First-principles data

Co2ZnSi (103) (space group P4/mmm, No. 123), non-spin-polarized
functional: PBEsol
workfunction: 4.73 eV

A15 Mo3Ir (221)
functional: PBEsol
workfunction: 4.43 eV

Y3Cu2Ga (space group P-3m1), (01-13) surface
functional: r2SCAN+rVV10
workfunction: 3.38 eV

MnCo5Ga4 (105) (space group P4/mmm, No. 123)
functional: r2SCAN
workfunction: 4.52 eV

Zr4Ti3 (12-30) (space group P63/m, No. 176)
functional: r2SCAN
workfunction: 3.72 eV

LaNiAs (10-12) (space group P63/mmc, No. 194), non-spin-polarized
functional: r2SCAN
workfunction: 3.29 eV

Hf2CoP (111) (space group P21/m, No. 11), non-spin-polarized
functional: r2SCAN
workfunction: 4.03 eV

platinum monoboride (0001) (space group R-3m, No. 166)
functional: PBEsol
workfunction: 5.06 eV

Mn3Co4Ge (114) (space group I4/mmm, No. 139)
functional: RPBE
workfunction: 4.43 eV

Cu2Al3 (10-10) (space group P-3m1, No. 164)
functional: r2SCAN
workfunction: 4.51 eV

LiSn3Se4 (101) (space group I4/mmm, No. 139)
functional: RPBE
workfunction: 4.61 eV

HfBeBi (space group P4/nmm), (201) surface
functional: r2SCAN+rVV10
workfunction: 4.23 eV